Simulation summary

We ran r2SCAN+rVV10 on Tl4BaI6 [#128] and found that its crystal density is 6.41 g/cc and its cohesive energy E_c is 2.88 eV per atom.